| Compound | Case | Method | Remark | Maximum Gibbs energy rise from the reactants or any minimum to a later transition state at 25 °C [kJ mol⁻¹] |
|---|---|---|---|---|
| H3PO4-driven Si-O bond-breaking step of Si(CH3)2-O within the low-k organosilicate model ring Si(CH3)2O(SiH2O), in water | 3 additional explicit H₂O, etchant at 1 mol L⁻¹, alternative pathway (associative) rather than the lowest found | r2SCAN-D4/SMD//B3LYP-D4 | this method missed its lab check | 49.4 |